Simulation summary

Task: estimate the r²SCAN result for Ag3PS4 in P-43n.
Answer: vibrational frequency with the highest IR intensity 496 cm-1, integrated molar absorption coefficient of the strongest IR band 1791 km/mol, infrared intensity sum 2321 km/mol and wavenumber of the highest-lying longitudinal polar phonon 524 cm-1